Computed values

[a collision-limit estimate on ωB97M-V//PBE0-D3(BJ)] gas-phase reaction LaCp3 → LaCp2 + Cp (remark: not checked against measurements): log10 of an upper bound on the high-pressure rate constant in s⁻¹ (200 °C) = -26.1, log10 of an upper bound on the high-pressure rate constant in s⁻¹ (300 °C) = -17.8, log10 of an upper bound on the high-pressure rate constant in s⁻¹ (400 °C) = -12.0
[a collision-limit estimate on CCSD(T)//PBE0-D3(BJ)] the gas-phase reaction NiCl2(py) → NiCl2 + pyridine, py: pyridine (remark: not checked against measurements; the program warned about an electronic state): log10 of an upper bound on the high-pressure rate constant in s⁻¹ (200 °C) = 1.8, log10 of an upper bound on the high-pressure rate constant in s⁻¹ (300 °C) = 4.5, log10 of an upper bound on the high-pressure rate constant in s⁻¹ (400 °C) = 6.4
[a collision-limit estimate on r2SCAN-D4//PBE0-D3(BJ)] gas-phase reaction Mn(Me-amd)2 → Mn(Me-amd) + Me-amd, Me-amd: N,N'-dimethylacetamidinato (remark: not checked against measurements): log10 of an upper bound on the high-pressure rate constant in s⁻¹ (200 °C) = -19.0, log10 of an upper bound on the high-pressure rate constant in s⁻¹ (300 °C) = -12.1, log10 of an upper bound on the high-pressure rate constant in s⁻¹ (400 °C) = -7.3
[a collision-limit estimate on r2SCAN-D4//PBE0-D3(BJ)] gas-phase reaction [Mg(Me-amd)2]2 → 2 Mg(Me-amd)2, Me-amd: N,N'-dimethylacetamidinato (remark: not checked against measurements): log10 of an upper bound on the high-pressure rate constant in s⁻¹ (200 °C) = 5.2, log10 of an upper bound on the high-pressure rate constant in s⁻¹ (300 °C) = 7.7, log10 of an upper bound on the high-pressure rate constant in s⁻¹ (400 °C) = 9.4
[a collision-limit estimate on PBE0-D3(BJ)] gas-phase reaction Ru(CO)4(PF3) → Ru(CO)3(PF3) + CO (remark: not checked against measurements): log10 of an upper bound on the high-pressure rate constant in s⁻¹ (200 °C) = 1.2
[a collision-limit estimate on r2SCAN-D4//PBE0-D3(BJ)] the gas-phase reaction LaCp2(tBu) → LaCp2 + tBu (remark: not checked against measurements): log10 of an upper bound on the high-pressure rate constant in s⁻¹ (200 °C) = -1.1, log10 of an upper bound on the high-pressure rate constant in s⁻¹ (300 °C) = 2.7, log10 of an upper bound on the high-pressure rate constant in s⁻¹ (400 °C) = 5.5
[a collision-limit estimate on PBE0-D3(BJ)] gas-phase reaction Mg(hmds)2 → Mg(hmds) + hmds, hmds: bis(trimethylsilyl)amido (remark: not checked against measurements): log10 of an upper bound on the high-pressure rate constant in s⁻¹ (200 °C) = -24.1, log10 of an upper bound on the high-pressure rate constant in s⁻¹ (300 °C) = -16.3, log10 of an upper bound on the high-pressure rate constant in s⁻¹ (400 °C) = -10.8
[a collision-limit estimate on ωB97M-V//PBE0-D3(BJ)] the gas-phase reaction Zr(nPr)(OMe)3 → Zr(OMe)3 + nPr (remark: not checked against measurements): log10 of an upper bound on the high-pressure rate constant in s⁻¹ (400 °C) = -1.7
[a collision-limit estimate on ωB97M(2)//PBE0-D3(BJ)] the gas-phase reaction HfPh(OMe)3 → Hf(OMe)3 + Ph (remark: not checked against measurements): log10 of an upper bound on the high-pressure rate constant in s⁻¹ (200 °C) = -21.2, log10 of an upper bound on the high-pressure rate constant in s⁻¹ (300 °C) = -14.1, log10 of an upper bound on the high-pressure rate constant in s⁻¹ (400 °C) = -9.1
[a collision-limit estimate on PBE0-D3(BJ)] gas-phase reaction Ta(SiH3)F4 → TaF4 + SiH3 (remark: not checked against measurements): log10 of an upper bound on the high-pressure rate constant in s⁻¹ (200 °C) = -6.3, log10 of an upper bound on the high-pressure rate constant in s⁻¹ (300 °C) = -2.1, log10 of an upper bound on the high-pressure rate constant in s⁻¹ (400 °C) = 0.9
[a collision-limit estimate on r2SCAN-D4//PBE0-D3(BJ)] gas-phase reaction Fe(CO)4(PF3) → Fe(CO)4 + PF3 (remark: not checked against measurements; a ground state's spin is unsure): log10 of an upper bound on the high-pressure rate constant in s⁻¹ (200 °C) = 1.3
[a collision-limit estimate on r2SCAN-D4//PBE0-D3(BJ)] the gas-phase reaction MgCp(CF3) → MgCp + CF3 (remark: not checked against measurements): log10 of an upper bound on the high-pressure rate constant in s⁻¹ (200 °C) = -10.6, log10 of an upper bound on the high-pressure rate constant in s⁻¹ (300 °C) = -5.5, log10 of an upper bound on the high-pressure rate constant in s⁻¹ (400 °C) = -2.0
[a collision-limit estimate on CCSD(T)//PBE0-D3(BJ)] gas-phase reaction ZrCpF3 → ZrCpF2 + F (remark: not checked against measurements): log10 of an upper bound on the high-pressure rate constant in s⁻¹ (200 °C) = -51.6, log10 of an upper bound on the high-pressure rate constant in s⁻¹ (300 °C) = -39.7, log10 of an upper bound on the high-pressure rate constant in s⁻¹ (400 °C) = -31.3
[a collision-limit estimate on ωB97M-V//PBE0-D3(BJ)] the gas-phase reaction WOCl4(PH3) → WOCl4 + PH3 (remark: not checked against measurements; at the collision or kT/h limit): log10 of an upper bound on the high-pressure rate constant in s⁻¹ (300 °C) = 13.1
[a collision-limit estimate on ωB97M(2)//PBE0-D3(BJ)] gas-phase reaction InMeF2 → InF2 + Me (remark: not checked against measurements): log10 of an upper bound on the high-pressure rate constant in s⁻¹ (200 °C) = -12.1, log10 of an upper bound on the high-pressure rate constant in s⁻¹ (300 °C) = -6.9, log10 of an upper bound on the high-pressure rate constant in s⁻¹ (400 °C) = -3.2
[a collision-limit estimate on ωB97M(2)//PBE0-D3(BJ)] gas-phase reaction Al(OAc)3 → Al(OAc)2 + OAc (remark: not checked against measurements): log10 of an upper bound on the high-pressure rate constant in s⁻¹ (200 °C) = -43.6, log10 of an upper bound on the high-pressure rate constant in s⁻¹ (300 °C) = -32.4, log10 of an upper bound on the high-pressure rate constant in s⁻¹ (400 °C) = -24.5